At the r2SCAN on r2SCAN+rVV10 geometries level, the reaction Si-CH3 + NH3 → Si-NH2 + CH4 of one molecule with one Si-CH3 bond in hydrogenated amorphous silicon carbonitride (SiCN:H) with 39% H (modelled as Si36N22C28H54) (at one 1.87 Å bond picked as typical, with the attacked Si bonded to 1 N and 3 C, and the leaving C to 3 H and 1 Si at angles of 105°, 113° and 116° to the bond) (remark: barely checked against measurements; the glass is a bond-switching model; probably about 0.2 eV too low, to judge by coupled cluster on molecules) shows a transition-state energy relative to the gas-phase molecule and pristine glass of 2.49 eV and a reaction barrier measured from the molecule's most stable state beside the bond of 0.87 eV.
According to DFT-PBEsol, silicon-site copper in Mo₃Si (#223) (remark: not checked against measurements) has an E_f − E_f,min for Cu sites, Mo-rich limit bounded by zero native defect formation energy of 0.00 eV, an E_f − E_f,min for Cu sites, Si-rich limit bounded by zero native defect formation energy of 0.82 eV and a formation energy relative to the most stable Cu site, at the midpoint of the chemical potential range of 0.00 eV.